{"compound": "melt-quenched amorphous Ge44Se34Sb22", "method": "r2SCAN with HSE06's shift", "remark": "a learned potential made the glass; this method failed a lab check: Tauc gap, between like materials", "computed Tauc gap [eV]": 0.340}
{"compound": "melt-quenched amorphous Si0.42Hf0.32Ge0.26O2", "method": "r2SCAN with HSE06's shift", "remark": "a learned potential made the glass", "computed Tauc gap [eV]": 5.83, "refractive index at 633 nm": 1.678}